Computed values

formula, symmetry, case, method, remark, result
Cd3CoSeS3, "Amm2, no. 38", -, optB88-vdW, doubtful: it includes the strain energy of another functional's geometry, ΔEf -0.6 eV/atom
Ga4Te3Se, P-3m1, "P substituting for Te (site 3 of 3), 1 in 18", PBE+D3(BJ), -, substitutional energy 0.6 eV
Ru2CoCuAl2, Cmmm, "(100) surface, 8.2 Å film", WC, -, net magnetization 0.3 μB per atom
BiCl3, -, sheet, LAK, -, ionisation energy 8.2 eV
In3GaAs4, P-43m, "neutral In-on-As antisite, 32-atom cell", GGA-PBEsol, -, calculated highest occupied to lowest unoccupied eigenvalue gap 0.000 eV
ordered Hf0.5Zr0.5GeO4, "P422, no. 89", -, r2SCAN meta-GGA, -, ΔEf -2.8 eV/atom
AgCuSn, "I4/mmm, no. 139", "(001)-oriented surface, 6.3 Å thick layer", r2SCAN meta-GGA, -, surface energy σ 0.5 J m⁻²
Al2O3, -, "(0001) film, about 13 Å thick, with Sc for the outermost Al", DFT-LDA, -, calculated min. direct gap 2.032 eV
ZrTi3O8, C222, "neutral O vacancy (site 1 of 3), 36-atom cell, from the pure elements", optB88-vdW, doubtful: it includes the strain energy of another functional's geometry, formation energy 5.3 eV
ordered Ge0.5SiSn0.5C, "P3m1, no. 156", "(11-20)-oriented surface, 7.1 Å thick layer", GGA-PBE, -, surface energy σ 0.8 J m⁻²
tetragonal BaFe2As2, I4/mmm, -, GGA-PBE, doubtful, density of states N(E) averaged over approximately EF ± 0.4 eV 0.795 states/eV per atom
MgZnSe2, P63mc, -, PBE+D3(BJ), -, calculated energy band gap 1.7 eV